Computed values

Ba$_{23}$HgSb$_{8}$(BO$_{3}$)$_{8}$ in Cm
functional: HSEsol
net spin moment: 0.00 μB per atom

KGaTiO4 in I-4
functional: r2SCAN meta-GGA
net spin moment: 0.00 μB per atom

Na$_{2}$CuIn$_{3}$Hf$_{3}$S$_{12}$ in P-1
functional: r²SCAN+rVV10
net spin moment: 0.00 μB per atom

LiAgSiS$_{3}$ in Cc
functional: r²SCAN+rVV10
net spin moment: 0.00 μB per atom

K$_{2}$Zn$_{3}$O$_{4}$ in C2/c
functional: r2SCAN meta-GGA
net spin moment: 0.00 μB per atom

Sc$_{6}$Hf$_{2}$WC$_{8}$ in P-31m
functional: r2SCAN meta-GGA
net spin moment: 0.00 μB per atom

TaW$_{5}$TcO$_{21}$ in P1
functional: r2SCAN meta-GGA
net spin moment: 0.00 μB per atom

KAlSi3CS6 in R3m
functional: r²SCAN+rVV10
net spin moment: 0.00 μB per atom

Rh$_{3}$Ir in P6$_{3}$/mmc
functional: r2SCAN meta-GGA
net spin moment: 0.00 μB per atom

Mg$_{4}$Ti$_{7}$N$_{12}$ in C2
functional: r2SCAN meta-GGA
net spin moment: 0.00 μB per atom

PbSi2O5 in Pnna
functional: HSE06 hybrid DFT
net spin moment: 0.00 μB per atom

Li4Ta3W4Re3N16 in Amm2
functional: DFT (PBEsol)
net spin moment: 0.00 μB per atom

ZnMo$_{3}$S$_{4}$ in P1
functional: r2SCAN meta-GGA
net spin moment: 0.00 μB per atom

SbP$_{2}$ in P2/m
functional: r²SCAN+rVV10
net spin moment: 0.00 μB per atom

La2Sn2O7 in Fd-3m
functional: r2SCAN meta-GGA
net spin moment: 0.00 μB per atom

Ba$_{2}$ThTe$_{4}$ in I-42d
functional: r²SCAN+rVV10
net spin moment: 0.00 μB per atom